First-principles data

We ran PBEsol on Al2AsSb (R3m) and found that its lattice parameter along the a axis is 4.182 angstrom, its lattice parameter c is 20.54 angstrom, its ρ is 4.014 g/cm3 and its mean nearest-neighbour distance is 2.515 angstrom.

We ran PBEsol on Mg5ZnO6 (P-3m1) and found that its lattice parameter along the a axis is 2.986 angstrom, its lattice parameter c is 14.60 angstrom, its ρ is 4.165 g/cm3 and its mean nearest-neighbour distance is 2.105 angstrom.

When Ti2NbMoS8 (C2/m) (-0.5% (100) biaxial strain) is calculated with PBEsol, the lattice parameter along the a axis is 11.45 angstrom, the cell length b is 6.839 angstrom, the lattice parameter c is 6.595 angstrom, the ρ is 4.173 g/cm3, the mean nearest-neighbour distance is 2.409 angstrom and the distance from niobium to the closest atom in its first coordination shell is 2.440 angstrom.

We ran PBE on ZrTiN2 (Pmmn) and found that its lattice parameter along the a axis is 3.082 angstrom, its cell length b is 5.321 angstrom, its lattice parameter c is 5.305 angstrom, its ρ is 6.379 g/cm3 and its mean nearest-neighbour distance is 2.184 angstrom.